Computed values

hcp Al (P63/mmc); r2SCAN; D(E) averaged from about 0.4 eV below to about 0.4 eV above EF: 0.388 states/eV per atom
Hf3Fe2Ni (P4/mmm); HISS; D(E) averaged from about 0.4 eV below to about 0.4 eV above EF: 0.441 states/eV per atom
Hf₃Pd₃Zn₂ (P6₃/mcm), copper substitutional on zinc (Cu_Zn), 1 in 8; PBEsol (remark: doubtful: the average over energy may be far from the value at the Fermi level itself, and can even change the other way); D(E) averaged from about 0.4 eV below to about 0.4 eV above EF: 0.654 states/eV per atom
Ta₆Mo₅Co (Immm); r2SCAN+rVV10; D(E) averaged from about 0.4 eV below to about 0.4 eV above EF: 0.584 states/eV per atom
PtAu₄Ag (Cmc2₁), neutral silver antisite on the gold site (Ag_Au) (next to 3 Ag, 7 Au and 2 Pt), 36-atom cell; r2SCAN+SOC; D(E) averaged from about 0.4 eV below to about 0.4 eV above EF: 0.355 states/eV per atom
TaNb₂Mn₃ (P4/mmm), neutral niobium antisite on the tantalum site (Nb_Ta), 24-atom cell; PBEsol; D(E) averaged from about 0.4 eV below to about 0.4 eV above EF: 0.476 states/eV per atom
β-MoGe₂, lead substitutional on molybdenum (Pb_Mo), 20% Pb; LDA (VWN); D(E) averaged from about 0.4 eV below to about 0.4 eV above EF: 0.447 states/eV per atom
V₃Mo₅ (P4/mmm), titanium substitutional on vanadium (Ti_V) (site 2 of 2), 8.33% Ti; HSE06; D(E) averaged from about 0.4 eV below to about 0.4 eV above EF: 0.521 states/eV per atom
Sc₃FeC₃ (Cmcm), platinum substitutional on iron (Pt_Fe), 1 in 4; HSE06; D(E) averaged from about 0.4 eV below to about 0.4 eV above EF: 0.258 states/eV per atom; DOS spin polarization near EF: 35.06 %; net spin magnetisation per cell: 6.183 μ_B; largest single-site spin moment (m_max): 2.519 μ_B
SbN₂Te₂ (P-1); HSE06+D3(BJ); D(E) averaged from about 0.4 eV below to about 0.4 eV above EF: 0.316 states/eV per atom
TiPt2Al (P4/mmm), under -1% of biaxial strain in the (001) plane; HSE06; D(E) averaged from about 0.4 eV below to about 0.4 eV above EF: 0.423 states/eV per atom
Ti4CrGa3 (I4/mmm); PBEsol; D(E) averaged from about 0.4 eV below to about 0.4 eV above EF: 0.772 states/eV per atom
VTe2 (P-3m1), Ti substituting for V, 1 in 9; rev-vdW-DF2; D(E) averaged from about 0.4 eV below to about 0.4 eV above EF: 0.799 states/eV per atom; DOS spin polarization near EF: 26.54 %; net spin magnetisation per cell: 7.532 μ_B; largest single-site spin moment (m_max): 1.027 μ_B
Sc₁₀Ge₃Te₃ (P-62m); r2SCAN+D3(BJ)-ATM; D(E) averaged from about 0.4 eV below to about 0.4 eV above EF: 0.735 states/eV per atom
Co₂VSiGe (Cmcm); HSE06 (remark: doubtful: the cells may be in different spin or electronic states, so their differences needn't come from the stated change); D(E) averaged from about 0.4 eV below to about 0.4 eV above EF: 0.273 states/eV per atom; DOS spin polarization near EF: 4.74 %; largest single-site spin moment (m_max): 2.092 μ_B; Co₂VSi₂–Co₂VGe₂ mixing energy (I4/mmm endmembers as reference): -83.21 meV per atom
Zr₅TiC₆ (P-1); r2SCAN; D(E) averaged from about 0.4 eV below to about 0.4 eV above EF: 0.139 states/eV per atom
Sr₂MgAu₃Al₄ (P-4m2); HISS; D(E) averaged from about 0.4 eV below to about 0.4 eV above EF: 0.404 states/eV per atom
VPt₃S₃Se₅ (Cm), nitrogen substitutional on sulfur (N_S) (site 1 of 3), 11.1% N; rVV10; D(E) averaged from about 0.4 eV below to about 0.4 eV above EF: 0.344 states/eV per atom; DOS spin polarization near EF: 35.73 %; net spin magnetisation per cell: 2.333 μ_B; largest single-site spin moment (m_max): 0.910 μ_B
AgCu₇ (Cmmm), neutral silver antisite on the copper site (Ag_Cu) (site 3 of 3), 32-atom cell; r2SCAN+SOC; D(E) averaged from about 0.4 eV below to about 0.4 eV above EF: 0.277 states/eV per atom
Zr4CuAs (P4/mcc); r2SCAN; D(E) averaged from about 0.4 eV below to about 0.4 eV above EF: 0.835 states/eV per atom
Au2AgCuIn2 (P-4m2), neutral H interstitial, 24-atom cell; PBEsol; D(E) averaged from about 0.4 eV below to about 0.4 eV above EF: 0.352 states/eV per atom
Nb₆CP₂ (C2/m), neutral niobium vacancy (V_Nb) (3-fold site), 27-atom cell; PBEsol; D(E) averaged from about 0.4 eV below to about 0.4 eV above EF: 0.528 states/eV per atom
LaZnGa₃ (P-1); AM05; D(E) averaged from about 0.4 eV below to about 0.4 eV above EF: 0.317 states/eV per atom
TiSn₃NbS₁₀ (P3m1); r2SCAN+D3(BJ); D(E) averaged from about 0.4 eV below to about 0.4 eV above EF: 0.222 states/eV per atom